DFT results

[HSE06-D3(BJ)//r²SCAN+rVV10] dried amorphous SiO2, with strained, exposed Si and 1.4 free OH per nm², MoOCl4 adsorbed, 1.45 nm² cell (remark: not checked against measurements; one patch of a glass that a learned potential made; the slab has a lower form): adsorption energy of the intact molecule, negative when bound = -0.92 eV